First-principles data

| crystal | case | functional | remark | result |
|---|---|---|---|---|
| amorphous SiO2 surface model (OH coverage = 4.1 nm⁻²) | band of the antisymmetric C-H stretch of CH3 bonded to C (2 modes per cell) at the reacting site after the step O-H* + (O)2Hf(NEtMe)2* → (O)3Hf(NEtMe)* + HNEtMe (earlier: Hf(NEtMe)4 binds at O-H and loses NEtMe as HNEtMe, then the grafted group loses NEtMe as HNEtMe to another O-H), slab model with a cell area of 1.5 nm² | rev-vdW-DF2 | not checked against measurements; one small patch, and a learned potential made the glass; the product may have lower forms | infrared intensity per cell for polarization perpendicular to the surface 20 km/mol |
| bare monoclinic HfO2 (-111) slab | band of the rock of CH3 bonded to Si (the highest in wavenumber of 3 such; 2 modes per cell) at the reacting site after the step SiMe2(NMe2)2 → SiMe2(NMe2)* + NMe2*, slab model with a cell area of 1.3 nm² | PBEsol | not checked against measurements; the product may have lower forms; rough, from few k-points | infrared band strength per cell, summed over the two in-plane axes 270 km/mol |
| AlN(10-10) surface with each top-layer Al capped by one NH2 and each top-layer N by one H | band of the bend of NH bonded to three Al (4 modes per cell) at the reacting site before the step N-H* + HfCl4 → N-HfCl3* + HCl, slab model with a cell area of 0.9 nm² | r²SCAN+rVV10 | not checked against measurements | infrared intensity per cell for polarization perpendicular to the surface 2.4 km/mol |
| amorphous InGaZnO4 surface model (OH coverage = 6.9 nm⁻²) | band of the antisymmetric C-H stretch of CH2 bonded to C and N (2 modes per cell) at the reacting site before the step O-SiH2(NEt2)* + H2O → O-SiH2(OH)* + HNEt2 (earlier: SiH2(NEt2)2 binds at O-H and loses NEt2 as HNEt2), slab model with a cell area of 1.2 nm² | PBEsol | not checked against measurements; one small patch, and a learned potential made the glass; rough, from few k-points | infrared band strength per cell, summed over the two in-plane axes 18 km/mol |
| Si(001)-(2×1) surface terminated with chlorine except at the reaction site | band of the bend of SiH bonded to two Cl and Si (the lower in wavenumber of 2 such; one mode per cell) at the reacting site after the step SiHCl3(g) → SiHCl2* + Cl* (at the two atoms of one dimer (bare Si and bare Si)), slab model with a cell area of 2.4 nm² | PBEsol | not checked against measurements; the product may have lower forms; rough, from few k-points | infrared band strength per cell, summed over the two in-plane axes 18 km/mol |
| dimerized Ge(100)-(2×1) slab with one Ge–OH and one Ge–H bond per dimer (all Ge–OH on the same side of the row) | band of the antisymmetric deformation of CH3 bonded to N (mixed with the antisymmetric deformation of CH3 bonded to C; scissor of CH2 bonded to C and N; 6 modes per cell) at the reacting site after the step O-H* + Hf(NEtMe)4 → O-Hf(NEtMe)3* + HNEtMe, slab model with a cell area of 1.3 nm² | r²SCAN+rVV10 | not checked against measurements; the product may have lower forms | infrared intensity per cell for polarization perpendicular to the surface 7.5 km/mol |
| bare β-Ga2O3(010) | band of the rock of CH3 bonded to Si (mixed with the antisymmetric Si-C stretch of CH3 bonded to Si; the 3rd highest in wavenumber of 3 such; 2 modes per cell) at the reacting site after the step SiMe3(NMe2) → SiMe3* + NMe2*, 1.4 nm² cell | r²SCAN+rVV10 | not checked against measurements; the product may have lower forms | infrared intensity per cell for polarization perpendicular to the surface 1.1 km/mol |
| Mo(110) (clean) | band of the rock of CH3 bonded to N (the highest in wavenumber of 4 such; one mode per cell) at the reacting site before the step NMe2* → MeN=CH2* + H* (earlier: NMe2 is adsorbed alone), slab model with a cell area of 1.1 nm² | rev-vdW-DF2 | not checked against measurements | infrared intensity per cell for polarization perpendicular to the surface 5.9 km/mol |